the junction between magnesium sulfide and Zn0.625Mg0.375S0.0625Se0.6875Te0.25 grown on GaAs(001) was studied in HSE06+SOC, where its barrier height for electrons going from MgS to Zn0.625Mg0.375S0.0625Se0.6875Te0.25 equals -0.436 eV, its barrier height for holes going from MgS to Zn0.625Mg0.375S0.0625Se0.6875Te0.25 equals -1.99 eV, its theoretical Eg(MgS) equals 4.53 eV and its theoretical Eg(Zn0.625Mg0.375S0.0625Se0.6875Te0.25) equals 2.11 eV.
P-3m1 titanium disulfide (0001)/P42/mnm nickel fluoride (110) was studied in r²SCAN+rVV10, where its work of separation equals 0.302 J/m², its shortest distance across the interface equals 2.94 Å and its interface dipole equals -0.153 eV.
Within r²SCAN+rVV10 with HSE06 band edges, an I4/mmm indium(110)/Fm-3m barium sulfide (100) stack (remark: this method failed a lab check: a barrier's change between two metals on one substrate) is found to have an electron injection barrier of 0.833 eV and a hole injection barrier of 2.23 eV.
Within r²SCAN+rVV10, Im-3m potassium(110)/P63/mmc MgMoN2(10-12) is found to have a shortest distance across the interface of 2.57 Å and an interface dipole of -2.03 eV.
Pnma LaScO3(100) on Pm-3m SrTiO3(110) was studied in r²SCAN+rVV10, where its work of separation equals 2.87 J/m², its shortest distance across the interface equals 1.97 Å and its interface dipole equals -0.424 eV.
Fd-3m LaNi2(110) on Pnma Ru2Si(010) was studied in r²SCAN+rVV10, where its work of separation equals 3.42 J/m², its shortest distance across the interface equals 2.25 Å and its contact potential difference (CPD) equals -2.59 eV.
Pa-3 platinum diphosphide (110)/P63/mmc molybdenum diselenide (0001), lattice match 2 was studied in r²SCAN+rVV10 with HSE06 band edges, where its barrier height for holes going from PtP2 to MoSe2 equals 0.0155 eV and its barrier height for electrons going from MoSe2 to PtP2 equals 0.372 eV.
Within r²SCAN+rVV10, P63/mmc tungsten disulfide (0001)/Fm-3m lead selenide (111) is found to have a work of separation of 0.258 J/m², a shortest distance across the interface of 3.25 Å and an interface dipole of 0.462 eV.
Im-3m molybdenum(100)/Pm-3m cobalt aluminide (100) was studied in r²SCAN+rVV10, where its work of separation equals 5.55 J/m², its shortest distance across the interface equals 2.31 Å and its contact potential difference (CPD) equals -0.463 eV.
P-3m1 MgO2H2(0001)/Pn-3m SiC2N4(111) was studied in r²SCAN+rVV10, where its work of separation equals 0.585 J/m², its shortest distance across the interface equals 1.66 Å and its interface dipole equals -2.86 eV.
Pnnm Bi2O2S(021) on R-3m Ba2PCl(0001) was studied in r²SCAN+rVV10, where its work of separation equals 0.307 J/m², its shortest distance across the interface equals 2.66 Å and its interface dipole equals -0.508 eV.
Within r²SCAN+rVV10, Fm-3m platinum(100)/I4/mmm Ca4As2O(001) is found to have a shortest distance across the interface of 2.52 Å and an interface dipole of 3.21 eV.